First-principles data

compound	space group	method	volume [Å³/atom]
I4 Mn1 Ni1	Imma, no. 74	r²SCAN+U	33.1
B6 Eu1 Nb1 V1	P6mm, no. 183	r²SCAN	9.7
Cu1 Ge1 Si2 Sr1	I4mm, no. 107	r²SCAN	18.6
potassium tetrabromomercurate(II)	Fd3̄m, no. 227	r²SCAN+rVV10	36.4